First-principles data

Calculations on IrPt<sub>5</sub>Ni<sub>3</sub> (#157) with DFT-PBEsol yield an elastic stiffness coefficient c<sub>13</sub> of 168.6 GPa, an elastic stiffness coefficient c<sub>33</sub> of 400.0 GPa, an elastic stiffness coefficient c<sub>44</sub> of 88.65 GPa, a highest spin magnetic moment among all atomic sites of 0.677 μ_B, a polycrystalline Poisson's ratio ν (Hill average) of 0.322 and an isotropic aggregate V<sub>P</sub> of 4.731 km s⁻¹.

With DFT-PBEsol, we obtain for ordered Sr<sub>0.5</sub>Ca<sub>0.5</sub>S (#166) an elastic stiffness coefficient c<sub>13</sub> of 37.52 GPa, an elastic stiffness coefficient c<sub>33</sub> of 97.44 GPa, an elastic stiffness coefficient c<sub>44</sub> of 46.12 GPa, a polycrystalline Poisson's ratio ν (Hill average) of 0.230, an isotropic aggregate V<sub>P</sub> of 5.735 km s⁻¹ and an aggregate shear-wave velocity V<sub>S</sub> of 3.395 km s⁻¹.

Calculations on LiInS2 (P-4m2) with DFT-PBEsol yield an elastic stiffness coefficient c<sub>13</sub> of 32.84 GPa, an elastic stiffness coefficient c<sub>33</sub> of 48.61 GPa, an elastic stiffness coefficient c<sub>44</sub> of 20.96 GPa, a polycrystalline Poisson's ratio ν (Hill average) of 0.324, an isotropic aggregate V<sub>P</sub> of 4.327 km s⁻¹ and an aggregate shear-wave velocity V<sub>S</sub> of 2.207 km s⁻¹.

With DFT (r2SCAN), we obtain for TiMo<sub>3</sub> (#123) an elastic stiffness coefficient c<sub>13</sub> of 144.7 GPa, an elastic stiffness coefficient c<sub>33</sub> of 351.2 GPa, an elastic stiffness coefficient c<sub>44</sub> of 74.36 GPa, a polycrystalline Poisson's ratio ν (Hill average) of 0.322, an isotropic aggregate V<sub>P</sub> of 6.221 km s⁻¹ and an aggregate shear-wave velocity V<sub>S</sub> of 3.186 km s⁻¹.

Calculations on LaCu<sub>3</sub> (#166) with DFT-PBEsol yield an elastic stiffness coefficient c<sub>13</sub> of 53.14 GPa, an elastic stiffness coefficient c<sub>33</sub> of 121.9 GPa, an elastic stiffness coefficient c<sub>44</sub> of 21.12 GPa, a polarization-averaged intraband plasma energy of 4.587 eV, a basal-plane Drude plasma energy ħω_p of 5.170 eV and a c-axis unscreened plasma energy of 3.110 eV.

With hybrid DFT (HSE06), we obtain for Ti<sub>2</sub>Pt (#139) an elastic stiffness coefficient c<sub>13</sub> of 147.3 GPa, an elastic stiffness coefficient c<sub>33</sub> of 215.4 GPa, an elastic stiffness coefficient c<sub>44</sub> of 106.7 GPa, a polycrystalline Poisson's ratio ν (Hill average) of 0.310, an isotropic aggregate V<sub>P</sub> of 5.282 km s⁻¹ and an aggregate shear-wave velocity V<sub>S</sub> of 2.769 km s⁻¹.

With DFT-PBEsol, we obtain for SrAg2Zn (R3m) an elastic stiffness coefficient c<sub>13</sub> of 24.79 GPa, an elastic stiffness coefficient c<sub>33</sub> of 53.29 GPa, an elastic stiffness coefficient c<sub>44</sub> of 13.93 GPa, a polarization-averaged intraband plasma energy of 5.765 eV, a basal-plane Drude plasma energy ħω_p of 6.573 eV and a c-axis unscreened plasma energy of 3.646 eV.

With DFT-PBEsol, we obtain for V<sub>3</sub>CrB<sub>8</sub> (#191) an elastic stiffness coefficient c<sub>13</sub> of 140.9 GPa, an elastic stiffness coefficient c<sub>33</sub> of 437.7 GPa, an elastic stiffness coefficient c<sub>44</sub> of 224.0 GPa, a highest phonon frequency at q = 0 for the cell used in the calculation of 951.9 cm^-1, a highest spin magnetic moment among all atomic sites of 0.909 μ_B and an alloy formation enthalpy from the P6/mmm parent compounds VB<sub>2</sub> and CrB<sub>2</sub> of -3.675 meV per atom.

With DFT-PBEsol, we obtain for Ba2NiLi (R3m) an elastic stiffness coefficient c<sub>13</sub> of 5.26 GPa, an elastic stiffness coefficient c<sub>33</sub> of 20.14 GPa, an elastic stiffness coefficient c<sub>44</sub> of 4.57 GPa, a polycrystalline Poisson's ratio ν (Hill average) of 0.295, an isotropic aggregate V<sub>P</sub> of 2.246 km s⁻¹ and an aggregate shear-wave velocity V<sub>S</sub> of 1.210 km s⁻¹.

Calculations on Zn<sub>2</sub>OCl<sub>2</sub> (#164) with PBEsol+D3 yield an elastic stiffness coefficient c<sub>13</sub> of 18.75 GPa, an elastic stiffness coefficient c<sub>33</sub> of 51.85 GPa, an elastic stiffness coefficient c<sub>44</sub> of 10.99 GPa and a polycrystalline Poisson's ratio ν (Hill average) of 0.345.

Calculations on Zr2Pt2GeSi (R3m) with DFT-PBEsol yield an elastic stiffness coefficient c<sub>13</sub> of 110.7 GPa, an elastic stiffness coefficient c<sub>33</sub> of 269.0 GPa, an elastic stiffness coefficient c<sub>44</sub> of 60.51 GPa, a polycrystalline Poisson's ratio ν (Hill average) of 0.321, an isotropic aggregate V<sub>P</sub> of 5.057 km s⁻¹ and an aggregate shear-wave velocity V<sub>S</sub> of 2.595 km s⁻¹.

Calculations on FeMoAl (#164) with DFT-PBEsol (remark: not the ground state) yield an elastic stiffness coefficient c<sub>13</sub> of 111.8 GPa, an elastic stiffness coefficient c<sub>33</sub> of 338.0 GPa, an elastic stiffness coefficient c<sub>44</sub> of 53.62 GPa, a highest phonon frequency at q = 0 for the cell used in the calculation of 396.1 cm^-1, a highest spin magnetic moment among all atomic sites of 1.648 μ_B and an alloy formation enthalpy from the P-3m1 parent compounds Fe<sub>2</sub>Al and Mo<sub>2</sub>Al of 101.0 meV per atom.

Calculations on RbSbTe<sub>2</sub> (#160) with DFT-PBEsol yield an elastic stiffness coefficient c<sub>13</sub> of 19.16 GPa, an elastic stiffness coefficient c<sub>33</sub> of 48.86 GPa, an elastic stiffness coefficient c<sub>44</sub> of 17.12 GPa, a polycrystalline Poisson's ratio ν (Hill average) of 0.276, an isotropic aggregate V<sub>P</sub> of 3.023 km s⁻¹ and an aggregate shear-wave velocity V<sub>S</sub> of 1.681 km s⁻¹.

With DFT (r2SCAN), we obtain for MoRh (#187) an elastic stiffness coefficient c<sub>13</sub> of 180.8 GPa, an elastic stiffness coefficient c<sub>33</sub> of 519.1 GPa, an elastic stiffness coefficient c<sub>44</sub> of 131.6 GPa, a polycrystalline Poisson's ratio ν (Hill average) of 0.326, an isotropic aggregate V<sub>P</sub> of 6.169 km s⁻¹ and an aggregate shear-wave velocity V<sub>S</sub> of 3.132 km s⁻¹.

With DFT-PBEsol, we obtain for ZrN (#194) an elastic stiffness coefficient c<sub>13</sub> of 133.8 GPa, an elastic stiffness coefficient c<sub>33</sub> of 543.0 GPa, an elastic stiffness coefficient c<sub>44</sub> of 122.6 GPa, a polycrystalline Poisson's ratio ν (Hill average) of 0.252, an isotropic aggregate V<sub>P</sub> of 8.001 km s⁻¹ and an aggregate shear-wave velocity V<sub>S</sub> of 4.604 km s⁻¹. Experiment gives ZrN (Fm-3m) a Poisson's ratio of 0.25.

Calculations on CuAg2Al (I4/mmm) with hybrid DFT (HSE06) (remark: doubtful: it relaxed to a cell whose proportions differ from the given one's by over 8%) yield an elastic stiffness coefficient c<sub>13</sub> of 103.5 GPa, an elastic stiffness coefficient c<sub>33</sub> of 106.1 GPa, an elastic stiffness coefficient c<sub>44</sub> of 68.14 GPa, a polycrystalline Poisson's ratio ν (Hill average) of 0.384, an isotropic aggregate V<sub>P</sub> of 4.145 km s⁻¹ and an aggregate shear-wave velocity V<sub>S</sub> of 1.802 km s⁻¹.

Calculations on BaSr2Ga (P4mm) with DFT-PBEsol yield an elastic stiffness coefficient c<sub>13</sub> of 11.18 GPa, an elastic stiffness coefficient c<sub>33</sub> of 23.16 GPa, an elastic stiffness coefficient c<sub>44</sub> of 12.47 GPa, a polarization-averaged intraband plasma energy of 2.522 eV, a basal-plane Drude plasma energy ħω_p of 2.732 eV and a c-axis unscreened plasma energy of 2.036 eV.

With DFT (r2SCAN), we obtain for TiAgAl<sub>2</sub> (#187) an elastic stiffness coefficient c<sub>13</sub> of 68.61 GPa, an elastic stiffness coefficient c<sub>33</sub> of 232.7 GPa, an elastic stiffness coefficient c<sub>44</sub> of 71.75 GPa, a polycrystalline Poisson's ratio ν (Hill average) of 0.257, an isotropic aggregate V<sub>P</sub> of 6.181 km s⁻¹ and an aggregate shear-wave velocity V<sub>S</sub> of 3.535 km s⁻¹.

Calculations on ordered Cs<sub>0.5</sub>K<sub>1.5</sub>S (#115) with GAM yield an elastic stiffness coefficient c<sub>13</sub> of 9.42 GPa, an elastic stiffness coefficient c<sub>33</sub> of 30.83 GPa, an elastic stiffness coefficient c<sub>44</sub> of 3.90 GPa, a polycrystalline Poisson's ratio ν (Hill average) of 0.330, an isotropic aggregate V<sub>P</sub> of 3.327 km s⁻¹ and an aggregate shear-wave velocity V<sub>S</sub> of 1.677 km s⁻¹.

Calculations on RbTlSe (#160) with DFT-PBEsol yield an elastic stiffness coefficient c<sub>13</sub> of 14.45 GPa, an elastic stiffness coefficient c<sub>33</sub> of 24.49 GPa, an elastic stiffness coefficient c<sub>44</sub> of 11.03 GPa, a polycrystalline Poisson's ratio ν (Hill average) of 0.310, an isotropic aggregate V<sub>P</sub> of 2.141 km s⁻¹ and an aggregate shear-wave velocity V<sub>S</sub> of 1.123 km s⁻¹.

Calculations on Li<sub>5</sub>PS (#123) with DFT-PBEsol yield an elastic stiffness coefficient c<sub>13</sub> of 26.03 GPa, an elastic stiffness coefficient c<sub>33</sub> of 72.67 GPa, an elastic stiffness coefficient c<sub>44</sub> of 49.58 GPa, a polycrystalline Poisson's ratio ν (Hill average) of 0.157, an isotropic aggregate V<sub>P</sub> of 7.534 km s⁻¹ and an aggregate shear-wave velocity V<sub>S</sub> of 4.807 km s⁻¹.

Calculations on TaIrRhZn (#119) with hybrid DFT (HSE06) yield an elastic stiffness coefficient c<sub>13</sub> of 219.1 GPa, an elastic stiffness coefficient c<sub>33</sub> of 372.4 GPa, an elastic stiffness coefficient c<sub>44</sub> of 137.5 GPa, a polycrystalline Poisson's ratio ν (Hill average) of 0.314, an isotropic aggregate V<sub>P</sub> of 5.132 km s⁻¹ and an aggregate shear-wave velocity V<sub>S</sub> of 2.673 km s⁻¹.

Calculations on KAlS2 (I-4m2) with DFT-PBEsol yield an elastic stiffness coefficient c<sub>13</sub> of 21.82 GPa, an elastic stiffness coefficient c<sub>33</sub> of 74.49 GPa, an elastic stiffness coefficient c<sub>44</sub> of 21.11 GPa, a polycrystalline Poisson's ratio ν (Hill average) of 0.271, an isotropic aggregate V<sub>P</sub> of 5.562 km s⁻¹ and an aggregate shear-wave velocity V<sub>S</sub> of 3.120 km s⁻¹.

Calculations on Be<sub>3</sub>HgS<sub>3</sub>Se (#156) with BLYP+U yield an elastic stiffness coefficient c<sub>13</sub> of 32.74 GPa, an elastic stiffness coefficient c<sub>33</sub> of 171.5 GPa, an elastic stiffness coefficient c<sub>44</sub> of 35.31 GPa, a polycrystalline Poisson's ratio ν (Hill average) of 0.249, an isotropic aggregate V<sub>P</sub> of 5.127 km s⁻¹ and an aggregate shear-wave velocity V<sub>S</sub> of 2.964 km s⁻¹.

With DFT-PBEsol, we obtain for Fe5SiAs (P4/mmm) an elastic stiffness coefficient c<sub>13</sub> of 189.4 GPa, an elastic stiffness coefficient c<sub>33</sub> of 194.0 GPa, an elastic stiffness coefficient c<sub>44</sub> of 94.39 GPa, a highest spin magnetic moment among all atomic sites of 2.284 μ_B, a polycrystalline Poisson's ratio ν (Hill average) of 0.393 and an isotropic aggregate V<sub>P</sub> of 5.784 km s⁻¹.

Calculations on Mg<sub>2</sub>PbSiAs<sub>4</sub> (#82) with hybrid DFT (HSE06) yield an elastic stiffness coefficient c<sub>13</sub> of 44.79 GPa, an elastic stiffness coefficient c<sub>33</sub> of 72.64 GPa, an elastic stiffness coefficient c<sub>44</sub> of 36.62 GPa, a polycrystalline Poisson's ratio ν (Hill average) of 0.295, an isotropic aggregate V<sub>P</sub> of 4.422 km s⁻¹ and an aggregate shear-wave velocity V<sub>S</sub> of 2.385 km s⁻¹.

Calculations on ordered W<sub>0.5</sub>Mo<sub>0.5</sub>Rh (#123) with DFT (r2SCAN) yield an elastic stiffness coefficient c<sub>13</sub> of 200.0 GPa, an elastic stiffness coefficient c<sub>33</sub> of 504.3 GPa, an elastic stiffness coefficient c<sub>44</sub> of 194.8 GPa, a polycrystalline Poisson's ratio ν (Hill average) of 0.275, an isotropic aggregate V<sub>P</sub> of 6.121 km s⁻¹ and an aggregate shear-wave velocity V<sub>S</sub> of 3.410 km s⁻¹.

Calculations on Zr2AuCu (I4/mmm) with DFT-PBEsol yield an elastic stiffness coefficient c<sub>13</sub> of 129.0 GPa, an elastic stiffness coefficient c<sub>33</sub> of 202.1 GPa, an elastic stiffness coefficient c<sub>44</sub> of 74.95 GPa, a c-axis unscreened plasma energy of 5.865 eV, an orientation-averaged ρλ product of 6.364 10⁻¹⁶ Ω m² and a basal-plane ρλ of 5.652 10⁻¹⁶ Ω m².

With hybrid DFT (HSE06), we obtain for HfNb<sub>2</sub>Al (#123) an elastic stiffness coefficient c<sub>13</sub> of 86.00 GPa, an elastic stiffness coefficient c<sub>33</sub> of 228.2 GPa, an elastic stiffness coefficient c<sub>44</sub> of 79.67 GPa and a polycrystalline Poisson's ratio ν (Hill average) of 0.270.

Calculations on ZnSiN<sub>2</sub> (#156) with DFT-PBEsol yield an elastic stiffness coefficient c<sub>13</sub> of 92.73 GPa, an elastic stiffness coefficient c<sub>33</sub> of 404.8 GPa, an elastic stiffness coefficient c<sub>44</sub> of 73.69 GPa, a polycrystalline Poisson's ratio ν (Hill average) of 0.281, an isotropic aggregate V<sub>P</sub> of 8.030 km s⁻¹ and an aggregate shear-wave velocity V<sub>S</sub> of 4.429 km s⁻¹.

With N12, we obtain for TiSiC<sub>2</sub> (#156) an elastic stiffness coefficient c<sub>13</sub> of 144.5 GPa, an elastic stiffness coefficient c<sub>33</sub> of 190.5 GPa, an elastic stiffness coefficient c<sub>44</sub> of 69.93 GPa, a polycrystalline Poisson's ratio ν (Hill average) of 0.317, an isotropic aggregate V<sub>P</sub> of 8.825 km s⁻¹ and an aggregate shear-wave velocity V<sub>S</sub> of 4.570 km s⁻¹.

Calculations on SrAsH (#160) with DFT-PBEsol yield an elastic stiffness coefficient c<sub>13</sub> of 22.98 GPa, an elastic stiffness coefficient c<sub>33</sub> of 56.83 GPa, an elastic stiffness coefficient c<sub>44</sub> of 29.98 GPa, a polycrystalline Poisson's ratio ν (Hill average) of 0.252, an isotropic aggregate V<sub>P</sub> of 3.959 km s⁻¹ and an aggregate shear-wave velocity V<sub>S</sub> of 2.280 km s⁻¹.